First-principles data

dititanium nitride (Ti2N) (space group P4_2/mnm, #136), Zn atom occupying a N lattice site, rich limits from the elemental reference phases or the onset of spontaneous vacancy formation, neglecting secondary compound phases
functional: RPBE on r2SCAN geometries
remark: not checked against measurements
Zn impurity formation energy in the Ti-rich limit, referenced to bulk Zn: 3.08 eV
Zn impurity formation energy in the N-rich limit, referenced to bulk Zn: 6.64 eV